DFT results

Crystal & System & Theory & Remark & per-cell reduction in infrared intensity I_IR, from peak height as a single-line equivalent [km/mol] \\
\hline
α-cristobalite SiO2(101) with 4.9 single silanols per nm² & loss peak (mostly the O-H stretch of OH bonded to Ru and Si) in the infrared difference spectrum (after less before, reacting groups only, field normal to the surface, 20 cm-1 line width) of the step O-Ru(EtCp)* + N2H4 → O-Ru(NHNH2)* + EtCpH (earlier: Ru(EtCp)(dmpd) binds at O-H and loses dmpd as Hdmpd; dmpd = 2,4-dimethylpentadienyl), 1.6 nm² cell & r²SCAN+rVV10 & not checked against measurements; the product may have lower forms & 7.6 \\
amorphous InGaZnO4 surface model (OH coverage = 6.9 nm⁻²) & loss peak (mostly the O-H stretch of OH bonded to Ga) in the infrared difference spectrum (after less before, reacting groups only, field normal to the surface, 20 cm-1 line width) of the step O-SiH3* + H2O → O-SiH2(OH)* + H2 (earlier: SiH3(NiPr2) binds at O-H and loses NiPr2 as HNiPr2), supercell cross-section 1.2 nm² & r²SCAN+rVV10 & not checked against measurements; one small patch, and a learned potential made the glass; the product may have lower forms & 2.5 \\
clean Ir(111) & loss peak (mostly the C-H stretch of CH3 bonded to N; the higher in wavenumber of 2 such) in the infrared difference spectrum (after less before, reacting groups only, field normal to the surface, 20 cm-1 line width) of the step SiMe3* → SiMe2* + Me* (earlier: SiMe3(NMe2) dissociates at its bond to NMe2), supercell cross-section 1.0 nm² & r²SCAN+rVV10 & not checked against measurements; the product may have lower forms & 2.1 \\
(SH + H)/Ge(100)-(2×1) with one pair on every dimer and all pairs oriented alike along the row & loss peak (mostly the Ge-H stretch of GeH bonded to three Ge; the higher in wavenumber of 2 such) in the infrared difference spectrum (after less before, reacting groups only, field normal to the surface, 20 cm-1 line width) of the step S-H* + HfCl4 → S-HfCl3* + HCl, supercell cross-section 1.3 nm² & r²SCAN+rVV10 & not checked against measurements; the product may have lower forms & 34 \\
clean Mo(110) & loss peak (mostly the symmetric C-H stretch of CH3 bonded to Si) in the infrared difference spectrum (after less before, reacting groups only, field normal to the surface, 20 cm-1 line width) of the step Cl* + SiMe3* → SiMe3Cl (earlier: SiMe3Cl dissociates at its bond to Cl), supercell cross-section 1.1 nm² & r²SCAN+rVV10 & not checked against measurements; the product may have lower forms & 8.0 \\
β-Si3N4(0001) surface terminated with 6.0 NH2 and 6.0 NH per nm² & loss peak (mostly the scissor of NH2 bonded to Si) in the infrared difference spectrum (after less before, reacting groups only, field normal to the surface, 20 cm-1 line width) of the step N-HfCl3* + N2H4 → N-HfCl2(NHNH2)* + HCl (earlier: HfCl4 binds at N-H and loses Cl as HCl), supercell cross-section 1.5 nm² & r²SCAN+rVV10 & not checked against measurements; the product may have lower forms & 22 \\
hydroxylated m-HfO2(-111) with 2.3 terminal and 2.3 bridging OH groups per nm² & loss peak (mostly the O-H stretch of OH bonded to Hf) in the infrared difference spectrum (after less before, reacting groups only, field normal to the surface, 20 cm-1 line width) of the step O-H* + MoF6 → O-MoF5* + HF, supercell cross-section 1.3 nm² & r²SCAN+rVV10 & not checked against measurements; other bonds also changed, which the equation doesn't show; the product may have lower forms & 13 \\